Computed values

With r²SCAN, we obtain for the (121) surface of Tm3Cu4Si4 in Immm an adsorption energy of the undissociated NH3 molecule with the r²SCAN meta-GGA of -1.21 eV.